DFT results

Q: What does r²SCAN+rVV10 give for GdTcO4I2 in I-4m2?
A: The cell volume per atom is 24.4 Å³ per atom.

Q: What does GGA-PBE give for Pd7Pb in P4/mmm?
A: The cell volume per atom is 16.3 Å³ per atom.

Task: estimate the r²SCAN result for PbCuFeS3 in Cc.
Answer: cell volume per atom 22.1 Å³ per atom

Task: estimate the r²SCAN result for YCu4Hg in F-43m.
Answer: cell volume per atom 15.2 Å³ per atom